r2SCAN+rVV10 gives an individual S atom on the (100) surface of Ni (remark: not checked against measurements) an adatom adsorption energy, E_ads = E(slab+atom) − E(slab) − E(atom) of -6.178 eV.
DD-r2SCAN + one-dimensional multiphonon theory with HSE06 coupling gives Rh on Ti's site in tetragonal SrTiO3 (I4/mcm) (net spin 1 μB at charge 0 and 0 μB at charge -1) (remark: depends on the cell's size; may include a distortion of the host itself; such values missed their lab check badly, and real capture can be far faster) an electron-capture cross section of the 0 charge state at room temperature, direct multiphonon process of 2.1e-20 cm².
TASK gives the O interstitial near the amorphous HfO₂/monolayer MoS₂ interface (0.1 Å into the monolayer MoS2 from interface 1, bonded to 1 S at charge 0, bonded to 1 H + 1 Hf at charge -2) (remark: one site in one model; a metastable level in HSE06; the defect moves or rebonds away from this site; the same calculation in HSE06 missed its lab check) a -1/-2 transition energy above the valence-band top of single-layer MoS₂ of 0.96 eV.
ωB97M-V/SMD//B3LYP-D4 gives reaction of Sn(CH₃)(OH)₂-OSn(OH)₂CH₃ with H₂PO₄⁻ in water breaking the Sn-O bond (cluster model of a tin-oxo resist) (with 3 extra explicit water molecules and 1 M etchant, route where the new group first attaches to the metal) (remark: this method missed its lab check; includes the metal's uptake of water; the metal may hold too few waters; forms with a further bridge, which can be much lower, were left out) an electronic energy of the second reaction intermediate referenced to the free reactants (before bond cleavage, metal bearing a new non-water ligand) of -117.8 kJ mol⁻¹ and an electronic energy of the exit-channel complex relative to the separated-reactant asymptote of -100.8 kJ mol⁻¹.
PBEsol on r2SCAN+rVV10 geometries gives Mn in place of Ti paired with a vacancy of O at the 180° domain wall on (100) in tetragonal BaTiO3 (with a and b clamped to SrTiO3, charge 0, defect at (0.5, 0.5, 0.5) and (0.5, 0.5, 0) of the non-polar parent's cell, one defect per 65 Å² of wall) (remark: not checked against measurements; one structure has almost no gap; the spin state differs between the structures; the defect partly reverses its neighbours) a trapping energy of the defect at the domain wall, positive if attractive of 0.047 eV and an absolute domain-to-domain energy difference of the defect of 0.003 eV.
DFT-r2SCAN predicts that N on Se's site next to a vacancy of Se in zinc-blende ZnSe (F-43m) (charge +1) has a QTAIM charge of a single Zn atom 4.9 Å away from the defect centre of 0.78 e, a mean QTAIM charge q(Se) of 4 atoms 5.2 Å from the centre of the defect of -0.81 e, a mean QTAIM charge q(Se) of 2 atoms 5.3 Å from the centre of the defect of -0.80 e, a mean QTAIM charge q(Se) of 2 atoms 5.4 Å from the centre of the defect of -0.80 e, a QTAIM charge of a single Se atom 5.9 Å away from the defect centre of -0.81 e and a QTAIM charge of a single Se atom 6.1 Å away from the defect centre of -0.80 e.
rev-vdW-DF2 predicts that TiCl₄* + SiH₃* → TiCl₃* + SiH₃Cl* on Ti₅Si₃(0001) (Si/Ti termination) (remark: this method puts whole depositions too far uphill; the program warned about an electronic state) has an energy of reaction with all species adsorbed separately of -0.77 eV.
DFT-HSE06 predicts that an As atom occupying a Zn lattice site in sphalerite (ZnS) has a closest arsenic–sulfur distance, charge state 0 of 2.39 Å, an As displacement from the ideal lattice site, charge state 0 of 0.74 Å, a closest arsenic–sulfur distance, charge state -1 of 2.43 Å and an As displacement from the ideal lattice site, charge state -1 of 0.86 Å.
ωB97M-V/SMD//B3LYP-D4 gives the aqueous cleavage of the Al-As bond of AlCl2(H2O)-AsH2 (a cluster model of AlAs) by OH⁻ (3 further explicit waters, etchant at 1 mol/L, an alternative to the lowest path found, hydrolysis) (remark: this method missed its lab check; the metal has fewer neighbors than in many solids, so may react far more easily than its film; the metal may hold too few waters; ωB97M-V's barriers on metals are below measured ones) a ΔG‡(25 °C, largest rise from reactants or any earlier minimum) of 59.3 kJ mol⁻¹.
PBEsol on HSE06 geometries predicts that a F atom occupying an O lattice site complexed with a Ti atom occupying a Hf lattice site in ordered Hf₀.₅Zr₀.₅O₂ (Pc, No. 7) (polar orthorhombic phase, Hf and Zr in alternate (001) planes, charge 0, spin 1/2, on the O site with 2 Hf and 1 Zr at a mean 2.11 Å, about C1 symmetry, nucleus: O with 1 Ti at 2.10 Å, 1 Hf at 2.11 Å and 2 Zr at 2.14 to 2.24 Å, 2.1 Å from the atom with the most spin) has a ¹⁷O A_iso of 2.65 MHz, an anisotropic ¹⁷O hyperfine coupling constant b (A∥ = a + 2b) of -3.50 MHz, a CQ(¹⁷O) of -0.55 MHz and a Voronoi spin population of the atom of 0.028 electrons.
TASK on r2SCAN geometries predicts that Si3Ge (P-4m2) with N on 1.04% of the Si sites (3.8×10²⁰ cm⁻³) (ordered alloy, periodic array of neutral dopants, site beside 4 Si, at the undoped r2SCAN lattice, site symmetry m, no spin-orbit coupling) (remark: not checked against measurements; another form is close in energy, and other methods may prefer it) has a N character at the bottom of the conduction band of 0.0 % and an energy of the minority-spin conduction band edge relative to the majority-spin edge of 0.011 eV.
PBEsol ΔSCF on r2SCAN+rVV10 geometries gives a Cl atom (bonded to Si; one of 3 alike) of intact adsorbed SiCl4 on bare β-Si3N4(10-10) (coverage 0.76 per nm²) (remark: its lab check passed, but had no case like this; at best metastable, as a reacted form is lower) a Cl 2p3/2 core ionization energy (relative to the vacuum level of the surface with no adsorbate, calibrated using one experimental peak) of 206.68 eV.
r2SCAN ΔSCF on r2SCAN+rVV10 geometries predicts that a Cl atom (in CH3Cl2Si; bonded to Si, and to Zr of the surface; one of 2 alike) of reacted SiMeCl3 (split into CH3Cl2Si (on O and Zr) and Cl (on Zr)) on bare monoclinic-phase ZrO₂ (-111) substrate (adsorbed at an areal density of 0.75/nm²) (remark: not checked against measurements; other products may be lower) has a core-level Cl 2p3/2 binding-energy shift (relative to Cl bonded to Si in gaseous SiMeCl3) of -0.90 eV, an initial-state part of the Cl 2p3/2 shift (relative to Cl bonded to Si in gaseous SiMeCl3) of 0.45 eV and a final-state (screening) part of the Cl 2p3/2 shift (relative to Cl bonded to Si in gaseous SiMeCl3) of -1.35 eV.
DFT-HSE06 gives a Cd atom occupying a Ga lattice site complexed with a Ge atom occupying a Ga lattice site in GaN (charge +1, spin 1/2, about C1 symmetry, nucleus: Ga with 4 N at 1.93 to 1.95 Å, 1.95 Å from the atom with the most spin, the lower in isotropic coupling's size of 2 such) (remark: the isotropic part lacks core polarization) a smallest-magnitude principal value of the ⁶⁹Ga hyperfine tensor of -83.2 MHz, an intermediate-magnitude principal value of the ⁶⁹Ga hyperfine tensor of -86.5 MHz and a principal value of A(⁶⁹Ga) with the greatest magnitude of -87.8 MHz.
LAK ΔSCF on r2SCAN geometries predicts that an O atom (neighbours Zn at 2.02 Å (which has 4 O), In at 2.08 Å (5 O), In at 2.09 Å (6 O); 2.38 Å from the defect) at interstitial H (charge -1; as H on metal; nearest metals In at 1.8 Å, Zn at 2.0 Å, In at 2.6 Å, Ga at 3.0 Å and Ga at 3.2 Å) in a-InGaZnO (In:Ga:Zn = 4:1:1) (remark: not checked against measurements; a learned potential made the glass; usually not the lowest form at this charge; without the cell's charged background, about 0.2 eV higher per unit of positive charge) has a XPS chemical shift ΔEb of the O 1s level relative to its mean in the defect-free film of -0.76 eV.
B3LYP-D4/C-PCM predicts that the intermediate in the aqueous cleavage of the Si-H bond of Si-H at a corner of a ten-atom cage cut from silicon and capped with H, as on a (111) face (a cluster model of silicon) by F⁻ with NH4⁺ (3 further explicit waters, etchant at 1 mol/L, its parts already together, associative path; at this point: adduct) has a Si-H bond distance (bond to the leaving group) of 1.493 Å, a new Si–F bond length of 1.880 Å and an angle between the newly bound group and the leaving group at the reaction center of 88 degrees.
rev-vdW-DF2 predicts that the band of the O-H stretch of OH bonded to Ru and Si (one mode per cell) at the reacting site after the step O-Ru(C5H5)* + H2O → O-Ru(OH)* + CpH (earlier: RuCp2 binds at O-H and loses Cp as CpH) on SiO₂(101) (α-cristobalite, 4.9 single silanols/nm²) (1.6 nm² supercell) (remark: the product may have lower forms) has an average interatomic distance in the bonds that stretch of 0.981 Å.
r2SCAN-D4//ωB97X-D3(BJ) predicts that the gas-phase reaction MoO₂Br₂ + CH₃CH₂OH → MoO₂(CH₃CH₂O)Br + HBr (remark: the same calculation in ωB97M-V missed its lab check on transition metals' reaction enthalpies) has a 298 K reaction enthalpy of 1.6 kJ mol⁻¹.
ωB97M-V on a saddle from the learned potential OrbMol-v2 predicts that the gas-phase insertion Pt(CH3)3Cp + SiCl2 → Pt(SiCl2CH3)(CH3)2Cp (remark: not checked against measurements; DFT didn't confirm this saddle) has an electronic energy of the singlet transition state relative to the separated reactants of 107.4 kJ mol⁻¹.
DFT-r2SCAN predicts that InN (P63mc) (wurtzite structure, in shear on (0001) along [2-1-10], other stresses relaxed) has a strain normal to the shear plane at 1.4% shear strain of 0.0 %, a strain normal to the shear plane at 3.5% shear strain of 0.1 %, a strain normal to the shear plane at 7% shear strain of 0.2 %, a strain normal to the shear plane at 10.5% shear strain of 0.3 %, a strain normal to the shear plane at 14% shear strain of 0.5 % and a strain normal to the shear plane at 17.5% shear strain of 0.7 %.
ωB97M-V/SMD//B3LYP-D4 with no outer waters and a literature proton hydration energy predicts that the aqueous-phase deprotonation [La(C₆H₅O₂)(H₂O)₈]²⁺ → [La(C₆H₄O₂)(H₂O)₇]⁺ + H⁺ + H₂O (ligand, in any protonation state: catecholate) (remark: this method missed its lab check; the method's mean absolute error on like measurements is 4.1 log units) has a −log Ka at 25 °C of 5.0 and a standard Gibbs free energy change for the reaction at 25 °C of 28.7 kJ mol⁻¹.
TASK on r2SCAN geometries gives Mn-doped InAs (F-43m, 5.6×10²⁰ cm⁻³, 3.12% of In sites substituted) (periodic impurity array (q = 0), undoped r2SCAN+rVV10 latt. params., w/o SOC) (remark: not checked against measurements) an Ω_cell × rms hole–dopant matrix element Mkk′ for k and k′ 0.52 Å⁻¹ apart at 0.24 eV from the band edge of 83 eV Å³.
r2SCAN with a full core hole predicts that an O atom (neighbours Zn at 1.96 Å (which has 4 O), Zn at 1.98 Å (4 O), Zn at 2.13 Å (4 O), In at 2.17 Å (5 O); 2.84 Å from the defect) at an O vacancy (charge 0; the missing O was bonded to 4 Zn; nearest metals Zn at 1.7 Å, Zn at 1.9 Å, Zn at 2.1 Å, Zn at 2.8 Å and Zn at 2.9 Å) in a-InZnO (In:Zn = 1:5) (remark: such values missed their lab check; a learned potential made the glass; it may ionize in a larger cell) has a defect-induced shift of the same atom's O K-edge onset of 0.23 eV and a centre-of-gravity shift of the O K-edge absorption spectrum with respect to the same atom in the defect-free cell of 0.01 eV.
rev-vdW-DF2 gives Rh–O bond cleavage in adsorbed RhO on Rh(100), leaving Rh* and O* (remark: this method puts whole depositions too far uphill) an energy of reaction with all species adsorbed separately of -0.13 eV.
HISS gives Au on Si's site in 3C-SiC (F-43m) (net spin 3 μB at charge 0 and 2 μB at charge -1) (remark: the spin is unsure) an offset ΔQ of the potential energy curve minima for charge states 0 and -1 of 1.02 amu^½ Å and a maximum atomic displacement between charge states 0 and -1 of 0.06 Å.
HSE06+D3(BJ) predicts that the O interstitial near the amorphous HfO₂/monolayer WS₂ interface (within amorphous HfO₂, 3.7 Å off interface 2, attached to 2 Hf in charge state q = 0, to 4 Hf in charge state q = -2) (remark: one site in one model; the defect moves or rebonds away from this site) has a total spin magnetisation in charge state 0 of 0.00 μB, a nearest-neighbour distance of the O atom (O–Hf), q = 0 of 1.933 Å and an atomic charge of O in the intrinsic atomic orbital basis, charge state 0 of -0.72 e.
ωB97M(2) with measured sublimation enthalpies and rev-vdW-DF2's formation energy of the solid gives the reaction RuCp2(g) + 6 AlH3(N(CH3)3)(g) → RuAl6(s) + 6 N(CH3)3(g) + 5 C2H4(g) + 4 H2(g) (remark: the same calculation in ωB97M-V missed its lab check) a reaction enthalpy ΔH at T = 298 K of -0.37 eV.
DFT-PBEsol gives the band of the bend of OH bonded to two Hf (the 2nd highest in wavenumber of 5 such; one mode per cell) at the reacting site before the step O-HfCl3* + H2O → O-HfCl2(OH)* + HCl (earlier: HfCl4 binds at O-H and loses Cl as HCl) on amorphous HfO2 with 6.7 OH per nm² (1.2 nm² cell) (remark: not checked against measurements; one small patch, and a learned potential made the glass) an integrated IR absorption intensity per cell, polarised along the surface normal of 0.3 km/mol.
ωB97X-D3(BJ) gives the prereaction complex for the ligand exchange Hf(CH₃)Cl₃(g) + Al(CH₃)₃(g) → Hf(CH₃)₂Cl₂(g) + Al(CH₃)₂Cl(g) (in the singlet electronic state) a C-Al Mayer bond order (extra bond between the reactants) of 0.74 and a sum of Hirshfeld charges on the atoms of the first reactant of -0.13 e.
DFT-r2SCAN predicts that an O atom (bonded to 2 In and 1 Ga; 2.36 Å from the defect) at an O vacancy with one H 2.7 Å away (charge -1; as H on metal; the missing O was bonded to 1 In and 2 Ga; the metals nearest to the vacant site are Ga at 0.8 Å, In at 2.3 Å, Ga at 2.8 Å, Ga at 3.2 Å and Ga at 3.5 Å) in a-InGaO (In:Ga = 1:2) (remark: not checked against measurements; a learned potential made the glass; metals trap two of the electrons, and in HSE06 such forms are almost never as stable as charge +1; without the cell's charged background, about 0.2 eV higher per unit of positive charge; with the core hole its sign may differ) has an O 1s binding energy shift in the initial-state approximation, relative to the O mean in the pristine film of -0.58 eV and an O 1s binding energy shift in the initial-state approximation, relative to the same atom without the defect of -0.27 eV.
DFT-r2SCAN predicts that vacancy-mediated migration of Ga in cubic TiN (Fm-3m, No. 225) (N-site species + V_N pair, chemical-potential range cut off by elemental precipitation or spontaneous vacancies, stability against other compounds not imposed) (remark: this method missed its lab check; diffusion in real samples may be far faster) has a Ti-rich activation energy for diffusion via equilibrium vacancies of 2.94 eV and a N-rich activation energy for diffusion via equilibrium vacancies of 5.16 eV.
DFT-r2SCAN predicts that interstitial Cu at the P core of the 30° Shockley partial in BP (F-43m) (Burgers vector 1/6⟨112⟩, line along ⟨110⟩, glide plane (111), core structure: glide set, with its core atoms paired along the line, one defect per 12.8 Å of line) has a Cu nearest-neighbour distance at the dislocation core (q = -1) of 2.09 Å, a Löwdin Q(Cu), core site, charge state -1 of 0.88 e, a distance from the dislocation core center to the most stable site, q = -1 of 0.4 Å and a percentage excess in Voronoi volume, in the pristine core, at its preferred site in charge state -1 of 3.8 %.